Computed values

According to RPBE, Ni on Al's site in IrAl in Pm-3m (remark: it's magnetic in only some functionals) has a Ni defect site moment along the supercell's total magnetic moment of 0.00 μ_B. At the DFT-PBEsol level, Ni on Si's site in RuSi in Pm-3m (remark: it's magnetic in only some functionals) shows a Ni defect site moment along the supercell's total magnetic moment of 0.00 μ_B. According to DFT-PBEsol, antisite Ni on the Si sublattice in Ni3Si in Pm-3m (remark: it's magnetic in only some functionals) has a Ni defect site moment along the supercell's total magnetic moment of 0.00 μ_B. At the RPBE level, substitutional Ni in Rh in Fm-3m (remark: it's magnetic in only some functionals) shows a Ni defect site moment along the supercell's total magnetic moment of 0.00 μ_B.